DFT results

DFT-PBEsol predicts that the band of the Si-H stretch of SiH bonded to Ge and two Si (one mode per cell) at the reacting site before the step SiH2Cl* → SiH* + HCl(g) (at two bonded surface atoms (Ge-SiH2Cl and Ge-H)) on Si(110) slab with H atoms on the remaining surface sites (computational cell 1.3 nm² in area) (remark: not checked against measurements; rough, from few k-points) has an in-plane IR intensity per cell (x + y) of 57 km/mol.

r²SCAN+rVV10 predicts that the band of the bend of OH bonded to two Hf (the higher in wavenumber of 2 such; one mode per cell) at the reacting site before the step OH* + CF3COOH → O2CCF3* + H2O on hydroxylated (1̄11)-oriented monoclinic HfO₂ surface with 2.3 × 10¹⁴ terminal and 2.3 × 10¹⁴ bridging OH per cm² (computational cell 1.3 nm² in area) (remark: not checked against measurements) has an infrared intensity I⊥ (per cell, field perpendicular to the surface plane) of 0.4 km/mol.

rev-vdW-DF2 predicts that the band of the symmetric Si-H stretch of SiH2 bonded to Si (one mode per cell) at the reacting site after the step Si2H6(g) → Si2H5* + H* (at the two atoms of one dimer (bare Si and bare Si)) on clean Si0.75Ge0.25(001)-2×1 (computational cell 2.4 nm² in area) (remark: not checked against measurements; the product may have lower forms) has an infrared intensity I⊥ (per cell, field perpendicular to the surface plane) of 4.4 km/mol.

rev-vdW-DF2 gives the band of the Al-N stretch of NH2 bonded to Al (mixed with the motion of the slab's own bonds; the higher in wavenumber of 2 such; one mode per cell) on AlN(0001) slab with its topmost Al atoms present as 75% Al–NH₂ and 25% Al–NH₃ (computational cell 1.0 nm² in area) (remark: not checked against measurements; the slab has an unscreened polarization field; less sure, as it couples to atoms that were held) an infrared intensity I⊥ (per cell, field perpendicular to the surface plane) of 210 km/mol.

r²SCAN+rVV10 gives the band of the S-H stretch of SH2 bonded to Zn (the 2nd highest in wavenumber of 6 such; 3 modes per cell) on zinc-blende ZnS(110), with one H2S for each top Zn, a third of them split into SH and H (1.2 nm² cell) (remark: not checked against measurements) an infrared intensity I⊥ (per cell, field perpendicular to the surface plane) of 16 km/mol.

rev-vdW-DF2 gives the band of the wag of NH2 bonded to Hf (mixed with the Hf-N stretch of NH2 bonded to Hf; one mode per cell) at the reacting site after the step O-HfCl3* + NH3 → O-HfCl2(NH2)* + HCl (earlier: HfCl4 binds at O-H and loses Cl as HCl) on hydroxylated α-cristobalite SiO₂(101) (single silanols, 4.9 OH/nm²) (computational cell 1.6 nm² in area) (remark: not checked against measurements; the product may have lower forms; less sure, as it couples to atoms that were held) an infrared intensity I⊥ (per cell, field perpendicular to the surface plane) of 23 km/mol.

r²SCAN+rVV10 predicts that the band of the scissor of NH2 bonded to Si (one mode per cell) at the reacting site after the step N-H* + SiMe3Cl → N-SiMe2Cl* + CH4 on β-Si₃N₄(0001) with 6.0 NH₂/nm² and 6.0 NH/nm² (computational cell 1.5 nm² in area) (remark: not checked against measurements; the product may have lower forms) has an infrared intensity I⊥ (per cell, field perpendicular to the surface plane) of 19 km/mol.

rev-vdW-DF2 gives the band of the Ge-H stretch of GeH bonded to three Ge (9 modes per cell) on H–Ge(111) (one Ge–H bond per surface Ge) (computational cell 1.2 nm² in area) (remark: not checked against measurements) an infrared intensity I⊥ (per cell, field perpendicular to the surface plane) of 230 km/mol.

DFT-PBEsol gives the band of the O-H stretch of hydrogen-bonded OH bonded to three Zn (4 modes per cell) on ZnO(101̄0) (wurtzite, hydroxylated, terminal OH 3.0/nm², bridging OH 3.0/nm², H₂O 3.0/nm²) (computational cell 1.3 nm² in area) (remark: not checked against measurements) an infrared intensity I⊥ (per cell, field perpendicular to the surface plane) of 260 km/mol.

rev-vdW-DF2 gives the band of the Al-O stretch of OH bonded to Al (the highest in wavenumber of 3 such; one mode per cell) on amorphous Al₂O₃ slab bearing 7.2 OH per square nanometer of surface (computational cell 1.1 nm² in area) (remark: not checked against measurements; one small patch, and a learned potential made the glass) an infrared intensity I⊥ (per cell, field perpendicular to the surface plane) of 39 km/mol.

rev-vdW-DF2 gives the band of the wag of NH2 bonded to Ga (mixed with the torsion of NH3 bonded to Ga; torsion of NH2 bonded to Ga; the 3rd highest in wavenumber of 3 such; 2 modes per cell) on GaN(0001) slab with its topmost Ga atoms present as 75% Ga–NH₂ and 25% Ga–NH₃ (computational cell 1.0 nm² in area) (remark: not checked against measurements; the slab has an unscreened polarization field) an infrared intensity I⊥ (per cell, field perpendicular to the surface plane) of 0.0 km/mol.

DFT-PBEsol gives the band of the antisymmetric C-H stretch of CH3 bonded to Si (6 modes per cell) at the reacting site after the step C-H* + SiMe3(NMe2) → C-SiMe3* + HNMe2 on diamond C(111):H surface (one H per top-layer C) (computational cell 0.9 nm² in area) (remark: not checked against measurements; the product may have lower forms) an infrared intensity I⊥ (per cell, field perpendicular to the surface plane) of 17 km/mol.